CrB-type ZrAl (Cmcm): calculated and measured properties

Resistivity at 300 K
- calculated, r2SCAN: 29 μΩ cm
- lab: 105 μΩ cm (293 K)